Computed values

CoRhBi2 (Pmm2) by vdW-DF-cx → largest atomic moment 1.18 μB, magnetisation 0.00 T, size of the spin polarisation at Fermi level 0.00 %, lead of parallel spins over the best other order -18 meV per magnetic atom
Cu2MoTe4 (P3m1), no spin by r2SCAN+rVV10 → volume 25 Å³/atom
HfPdBi2O6 (P21/c) by r2SCAN+rVV10 → density 9.55 g/cm³, energy above competing phases 12 meV/atom, cohesive energy 5.28 eV/atom
AlMnV7Hf3 (P3m1), double counting: fixed, bands: r2scan, kelvin: 600 by r2SCAN+DMFT at 600 K with a fixed double counting, paramagnetic → paramagnet's gap by DMFT 0.0 eV, mass enhancement by DMFT 1.34, lasting local moment by DMFT 1.32 μB, instantaneous local moment by DMFT 2.65 μB